DFT results

According to r²SCAN, Ca8CuAg2 (#8) has a field gradient Vzz (Cu) of -0.91 ×10²¹ V/m², a field gradient's asymmetry (Cu) of 0.22, a quadrupole coupling size (Cu) of 4.85 MHz, a highest NQR line (Cu) of 2.45 MHz, a field gradient Vzz (Ag) of -5.97 ×10²¹ V/m² and a field gradient's asymmetry (Ag) of 0.64.
At the r²SCAN level, Ta2Ru5As (#55) shows a states at the Fermi level of 0.34 per eV per atom.
According to r²SCAN, Ti4FePt5 (P4/mmm) has a mean Bader charge (Ti) of 1.52 e, a mean Bader charge (Fe) of 0.57 e and a mean Bader charge (Pt) of -1.33 e.
At the HSE level, SbBO3 (C2/c) shows a calculated least direct gap of 4.78 eV, a calculated band gap with spin-orbit coupling of 4.74 eV and a calculated least direct gap with spin-orbit coupling of 4.76 eV.
According to r²SCAN, Ba8CuAu2 (C2/m) has a formation energy of -0.3 eV per atom.
At the r²SCAN+rVV10 level, Ca2MnSe3 (#63) shows an electron mass (along a) of 0.44 m_e, an electron mass (along b) of 0.84 m_e and an electron mass (along c) of 0.87 m_e.
According to r²SCAN, Hf2NiRh5 (#55) has a mean Bader charge (Hf) of 1.76 e, a mean Bader charge (Ni) of -0.24 e and a mean Bader charge (Rh) of -0.66 e.
According to HSE, Na2CdGe2S6 (#9) has a calculated least direct gap of 3.43 eV and a calculated band gap with spin-orbit coupling of 3.43 eV.
According to r²SCAN+rVV10, WTe2 (#12) has a mean Bader charge (W) of 0.68 e and a mean Bader charge (Te) of -0.34 e.
According to r²SCAN, Y2CrAuC (#123) has a states at the Fermi level per eV per atom of its element (Y 4d) of 0.39, a states at the Fermi level per eV per atom of its element (Cr 3d) of 0.31, a states at the Fermi level per eV per atom of its element (Au 5d) of 0.065 and a states at the Fermi level per eV per atom of its element (C 2p) of 0.091.
At the r²SCAN level, Zr2Fe3Ni (#194) shows a colour CIELAB (L*) of 82, a colour CIELAB (a*) of 2, a colour CIELAB (b*) of 0.00 and a colour CIELAB (C*) of 2.
According to HSE, FrY(BH4)4 (#88) has a calculated least direct gap of 7.46 eV, a calculated band gap with spin-orbit coupling of 7.43 eV and a calculated least direct gap with spin-orbit coupling of 7.45 eV.